compound, symmetry, functional, remark, formation energy [eV per atom]
CaNiRhSi2, I-4m2, MACE-MPA-0 (machine-learned potential), -, -0.79
PbSnSe2, P4/nmm, DFT-LDA, doubtful: it includes the strain energy of another functional's geometry, -0.44
Pb4SSe4Sn, R3m, DFT (PBEsol), -, -0.52
BaPdAlSi2, I-4m2, r²SCAN+rVV10, doubtful: it includes the strain energy of another functional's geometry, -0.57